{"compound": "SnBa2SbAs", "space_group": "P2_1/m", "system": "electron transport", "method": "HSE06 + SOC", "(S²σ/τ)_max at T = 600 K subject to abs(S) ≥ 100 μV/K [×10¹⁰ W/(m K² s)]": 8.6, "(S²σ/τ)_max at T = 900 K subject to abs(S) ≥ 100 μV/K [×10¹⁰ W/(m K² s)]": 18}